Crystal  Space group  Method  Remark  Enthalpy of mixing ΔH_mix from the Fd-3m end members Al2ZnO4 and Al2MgO4 [meV per atom]
cubic ordered Al2Mg0.5Zn0.5O4  F-43m, no. 216  r²SCAN+D3(BJ)  doubtful: it includes the strain energy of another functional's geometry  -1.527